{"compound": "V_O near the amorphous-Al₂O₃/SnO(001) interface", "system": "7.6 Å into the SnO from interface 1, total charge 0, reaction: the O vacancy + H2 → 2 H on its cations", "method": "HISS", "remark": "one path at one site in one model; not checked against measurements", "forward barrier [eV]": 0.42, "reverse barrier [eV]": 1.13, "reaction energy (final less initial state) [eV]": -0.71}
{"compound": "WF₆* + H* → WF₅* + HF* on Si-terminated tetragonal WSi₂(112) at a precoverage of 7.2 H/nm²", "system": "supercell area of 1.24 nm²", "method": "rev-vdW-DF2", "remark": "this method missed its lab check on clean surfaces' barriers; the layer rearranges into a higher form than its reference, and a lower one may exist; only an estimate, as no saddle converged", "activation barrier from the separately adsorbed reactants [eV]": 2.57}